Computed values

pristine RuAl (110) facet, surface Ru atom (bonded to 6 Al and 4 Ru, and to N of the adsorbate; 0.1 Å above the adsorbate-free surface's top heavy atom; one of 2 alike) beside adsorbed atomic N, coverage = 1.00/nm2 | RPBE ΔSCF on r2SCAN+rVV10 geometries (remark: its lab check passed, but had no case like this) | Ru 3d5/2 relative binding energy (substrate line set to zero) 0.68 eV